First-principles data

crystal, symmetry, case, theory, remark, result
SiHF2 on the (211) surface of rhodium, -, -, optB88-vdW//rev-vdW-DF2, "the same calculation in rev-vdW-DF2 missed its lab check; some starts fell apart, so it may be short-lived", E_f [HF(g)/SiH4(g)/H2(g) reference] -3.75 eV
"Al2O3 (amorphous, 7.2 surface OH per nm²)", -, "surface Al atom (bonded to 5 O, and to O of the adsorbate; 1.9 Å below the adsorbate-free surface's top heavy atom) beside intact adsorbed acetic acid, surface coverage 0.90 nm⁻²", HSE06 ΔSCF on r²SCAN+rVV10 geometries, "one small patch, and a learned potential made the glass; the surface is metastable, as it has a lower form; its calibration, in a metal, may not carry over", "Al 2p3/2 binding energy (referenced to the vacuum level of the adsorbate-free surface, calibrated to one measured line) 79.87 eV"
gas-phase ligand-exchange reaction WF6 + BCl3 → WClF5 + BCl2F, -, -, ωB97M-V//ωB97X-D3(BJ), -, "κ_Eckart (highest TS, 100 °C) 1; κ_Eckart (highest TS, 200 °C) 1; κ_Eckart (highest TS, 300 °C) 1; κ_Eckart (highest TS, 400 °C) 1"
F interstitial at the asymmetric Σ75 (3 -4 0)/(2 -11 10) grain boundary in fcc Cu (misorientation 52.2°), -, "site ranked 9 of 62 by stability with a machine-learned interatomic potential (1 = most stable), 1.04 solute atoms/nm²", PBEsol + Landauer transport, the same calculation in r2SCAN missed its lab check on pure metals' clean boundaries, solute contribution to the specific grain boundary resistance 0.087 fΩ m²; Sharvin-corrected specific resistance 0.283 fΩ m²; average electron reflection coefficient 24.8 %; G/A (Landauer) 0.8787 ×10¹⁵ S/m²
dissociation of adsorbed CH2CHCHC into CHCHCHC* and H* on Si-terminated Mo3Si(110), -, -, optB88-vdW//rev-vdW-DF2, the same calculation in rev-vdW-DF2 missed its lab check, activation barrier relative to the adsorbed reactant 0.82 eV
Ga2O3, C2/m, "β-gallia-type structure, axes b < c < a, β = 104°, in hydrostatic tension", r²SCAN, -, Ga-O bond length (most elongated bond) at an average linear strain of 0% 2.016 angstrom; Ga-O bond length (most elongated bond) at an average linear strain of 0.8% 2.032 angstrom; Ga-O bond length (most elongated bond) at an average linear strain of 2% 2.057 angstrom; Ga-O bond length (most elongated bond) at an average linear strain of 3% 2.087 angstrom
a 3-atom W cluster on bare RuO2(110), -, "lowest form found, including any reaction with the surface", GGA-PBEsol, "the same calculation in r2SCAN+rVV10 missed its lab check; it reacts with the surface, and a lower structure may well be missing; the slab's magnetism may be an artefact", per-atom dissociation energy of the supported cluster into isolated adatoms -0.52 eV; E_form per atom (vs. bulk metal) -0.51 eV; Eb = (E_slab + n E_atom − E_cluster/slab)/n 9.65 eV
reaction AlCpCl2* → AlCpCl* + Cl* on Al/Ni-terminated NiAl(110), -, -, RPBE//rev-vdW-DF2, -, activation barrier relative to the adsorbed reactant 0.41 eV; transition-state energy relative to the gas-phase reactant 0.10 eV
4H-carborundum, "P63mc, hexagonal", "complex of a native C interstitial and B substituting for Si, 4H polytype, charge -1, on the Si site with 4 C at 1.88 to 1.89 Å, atom: B with 3 C at 1.48 to 1.61 Å, part of the defect", r²SCAN ΔSCF, "such values missed their lab check, which had only other elements", B 1s core-level binding energy shift relative to substitutional B on the Si site in charge state -1 -0.55 eV; B 1s initial-state CLS vs. B_Si (q = -1) -0.82 eV; B 1s XPS shift due to final-state effects (referenced to boron substituting for silicon in the -1 charge state) 0.27 eV
Cl2Ge3La3, "C2/m, monoclinic", "r²SCAN geometry, b < c < a setting", HSE, "without dispersion, so weakly bound layers or chains may lie too far apart", ⟨vF⟩ 4.51 ×10⁵ m/s
BeO in the wurtzite structure, -, cell relaxed to zero stress, DFT-LDA, not checked against measurements, "clamped static relative permittivity perpendicular to the c axis 6.58; static relative permittivity εr along c at constant strain 7.31; ε∞,⊥ 3.09; ε∞ parallel to c 3.16"
"In-Ga-Zn oxide (amorphous, 4:2:3 metal atomic ratio)", -, "In atom (bonded to 5 O and 1 H; to 5 O without the defect; 2.09 Å from the defect) at interstitial H (charge -1; as H on metal; nearest metals In at 1.7 Å, In at 2.1 Å, Zn at 2.9 Å, Ga at 3.0 Å and In at 3.1 Å)", r²SCAN, "such values missed their lab check, which had only other elements; a learned potential made the glass; usually not the lowest form at this charge", quadrupole coupling constant C_Q of ¹¹⁵In -139 MHz; quadrupole asymmetry parameter η 0.79